DFT results

compound  case  method  remark  activation energy from the adsorbed state [eV]  saddle-point energy relative to the isolated reactants [eV]
dimerized Si(100)-(2×1) surface saturated with one H atom per dimer atom  reaction Si-H* + HfCpCl3 → Si-Cl* + HfH(C5H5)Cl2 (HfCpCl3 = trichloro(cyclopentadienyl)hafnium), surface cell area 1.18 nm²  rev-vdW-DF2//r²SCAN+rVV10  r2SCAN+rVV10 missed its lab check on barriers  1.14  0.68